Computed values

Q: What does PET-OMAD-S (machine-learned potential) give for Zn_In in Sc4InSe6 (No. 11) (substitution level 1/4) (remark: doubtful: a label or description may not fit the structure that was computed)?
A: The ΔE_sub is 0.17 eV.

Q: What does BEEF-vdW give for Ge_Sb in PdNiSb (No. 216) (substitution level 1/8)?
A: The ΔE_sub is 0.46 eV.

Q: What does PBEsol give for Te_Ca in Ca2SnO4 (No. 55) (substitution level 1/8)?
A: The ΔE_sub is 6.28 eV.

Q: What does mBEEF give for Ge_V in ScVO4 (No. 15) (substitution level 1/4) (remark: doubtful: it includes the strain energy of another functional's geometry)?
A: The ΔE_sub is 4.43 eV.

Task: estimate the r2SCAN result for Ag substituting for Ta (3-fold site) in TaN (P-62m) (1 in 18).
Answer: ΔE_sub 5.21 eV

Task: estimate the r2SCAN result for Ta substituting for Nb in NbPt5Pd2 (I4/mmm) (1 in 5).
Answer: ΔE_sub -0.26 eV

Task: estimate the r²SCAN+SOC result for Cd_Mg in MgHfNiZn (No. 216) (substitution level 1/8).
Answer: ΔE_sub 0.25 eV

Q: What does PBEsol give for W_Nb (site 2 of 2) in Ta2Nb3VN6 (No. 187) (substitution level 1/12)?
A: The ΔE_sub is 2.02 eV.

Q: What does r2SCAN give for S substituting for O (site 1 of 2) in ScGe2TaO8 (I-4m2) (1 in 32)?
A: The ΔE_sub is 4.41 eV.

Q: What does PBEsol give for F_B in Co2B (No. 140) (substitution level 1/8)?
A: The ΔE_sub is 2.68 eV.

Q: What does HSE06 give for C_N (site 5 of 8) in YSc4In3N8 (No. 6) (substitution level 1/16) (remark: doubtful: it includes the strain energy of another functional's geometry)?
A: The ΔE_sub is 3.87 eV.

Q: What does SevenNet-0 (machine-learned potential) give for Sb_Ag in AgInTe2 (No. 122) (substitution level 1/8)?
A: The ΔE_sub is 0.79 eV.

Q: What does MACE-MPA-0 (machine-learned potential) give for Te_Se in Ag2HgSiS2Se2 (No. 5) (substitution level 1/8)?
A: The ΔE_sub is 0.37 eV.

Q: What does AM05 give for Pd_Mg in rocksaline MgMoN2 (substitution level 1/8) (remark: doubtful: it includes the strain energy of another functional's geometry)?
A: The ΔE_sub is 5.02 eV.

Task: estimate the SevenNet-0 (machine-learned potential) result for Br_Se in Hf6CoSe2 (No. 157) (substitution level 1/6).
Answer: ΔE_sub 1.95 eV

Task: estimate the vdW-DF-C09 result for Se_S (3-fold site) in Chevrel-phase Mo3S4 (substitution level 1/16) (remark: doubtful: it includes the strain energy of another functional's geometry).
Answer: ΔE_sub 0.67 eV

Task: estimate the LDA result for Pb substituting for Mg in CaMg2Pd9 (P4/mmm) (1 in 4) (remark: doubtful: it includes the strain energy of another functional's geometry).
Answer: ΔE_sub 0.81 eV

Task: estimate the HSE06 result for In substituting for Hg in MgHg2SSe2 (Cmc21) (1 in 12) (remark: doubtful: it includes the strain energy of another functional's geometry).
Answer: ΔE_sub -0.05 eV

Task: estimate the TM result for Pb_Ag in chalcopyrite AgAlTe2 (substitution level 1/8) (remark: doubtful: it includes the strain energy of another functional's geometry).
Answer: ΔE_sub 1.67 eV

Task: estimate the AM05 result for C_N (next to 3 Cr and 3 Nb) in Cr2NbMoN4 (No. 156) (substitution level 1/16) (remark: doubtful: it includes the strain energy of another functional's geometry).
Answer: ΔE_sub 1.59 eV

Task: estimate the r²SCAN+rVV10 result for Mn substituting for Ti (6-fold site) in Ti3AlN2 (P63/mmc) (1 in 24).
Answer: ΔE_sub 3.17 eV

Task: estimate the MACE-MPA-0 (machine-learned potential) result for Ge_P (site 5 of 6) in TaNb3AsP3 (No. 8) (substitution level 1/12).
Answer: ΔE_sub 1.41 eV

Q: What does HSE06 give for Cd_Ga in zinc-blende GaN (No. 216) (substitution level 1/16) (remark: doubtful: it includes the strain energy of another functional's geometry)?
A: The ΔE_sub is 4.71 eV.

Q: What does PET-OMAD-S (machine-learned potential) give for As_P (next to 6 Rh and 3 Ti) in TiRhP (No. 157) (substitution level 1/9)?
A: The ΔE_sub is 1.08 eV.

Task: estimate the HSE06 result for Cd_Pd in TiPdAu6 (No. 12) (substitution level 1/4).
Answer: ΔE_sub -0.19 eV

Q: What does PET-OMAD-S (machine-learned potential) give for Sb_Te (site 1 of 3) in a sheet of Pt4S2Se3Te3 (substitution level 1/6) (remark: doubtful: it includes the strain energy of another functional's geometry)?
A: The ΔE_sub is -0.19 eV.

Q: What does MACE-MPA-0 (machine-learned potential) give for Ag_Cu in Ti3Cu2Al (No. 123) (substitution level 1/8)?
A: The ΔE_sub is 0.48 eV.

Task: estimate the PBEsol result for Zn substituting for Ga (site 3 of 4) in In3Ga4PAs6 (Cm) (1 in 12).
Answer: ΔE_sub 0.62 eV

Task: estimate the PBEsol result for Tl substituting for Hg (site 1 of 3) in CdHg6SeTe6 (Imm2) (1 in 12).
Answer: ΔE_sub 0.50 eV

Task: estimate the r2SCAN result for Pb substituting for Ga in a sheet of In3GaSe3S (1 in 4).
Answer: ΔE_sub 1.31 eV

Task: estimate the PBEsol result for W substituting for Ti in L12 TiPt3 (Pm-3m) (1 in 8).
Answer: ΔE_sub 3.37 eV

Q: What does HSE06 give for Sb_Ge (site 2 of 3) in Sn3Ge5 (No. 42) (substitution level 1/20)?
A: The ΔE_sub is 0.41 eV.